Simulation summary

At the r2SCAN on HSE06 geometries level, the Hᵢ-Li_Ga associate in wurtzite GaN (charge 0, spin 1/2, about Cs symmetry, nucleus: Ga with 4 N at 1.93 to 1.98 Å and 1 Li at 2.69 Å, 1.98 Å from the atom with the most spin) (remark: the isotropic part lacks core polarization; in a test radical the isotropic part was over 25% off the all-electron value) shows an isotropic hyperfine parameter a(⁶⁹Ga) of -93.3 MHz and a Ga-69 dipolar hyperfine constant A_dip (A∥ = A_iso + 2A_dip) of 1.59 MHz.

According to HSE06, a substitutional technetium impurity at the gallium site in monoclinic Ga2O3 (charge +1, spin 3/2, on the Ga site with 6 O at a mean 2.00 Å, about Cs symmetry, nucleus: Ga with 6 O at 1.92 to 2.13 Å, 3.1 Å from the atom with the most spin, mean of 2 alike) (remark: the isotropic part lacks core polarization) has an isotropic hyperfine parameter a(⁶⁹Ga) of 34.8 MHz and a Ga-69 dipolar hyperfine constant A_dip (A∥ = A_iso + 2A_dip) of 1.27 MHz.